DFT results

magnesium thioaluminate (space group Pnma), T = 600 K by r2SCAN => cubic forces at classical thermal displacements percent of harmonic 23, four phonon percent of heat carrying phonons scattering 9, tunnelling percent of conductivity 20
TmFeO3 (space group P63cm) by r2SCAN+U and PBEsol+U => largest shear thickness coupling k2 0.0 %, largest clamped film e31f 0.10 C/m², largest harvesting figure 0.08 GPa